Within DD-PBE0, the fluorine-on-oxygen substitutional defect in InGaZnO4 (amorphous, 270 K/ps cooling) (threefold O site in the pristine host, with Ga at 1.82 Å and In at 2.13 and 2.18 Å) (remark: a learned potential made the glass; not checked against measurements; one site in one model) is found to have a (+/-) level's depth below the conduction band minimum of -0.13 eV.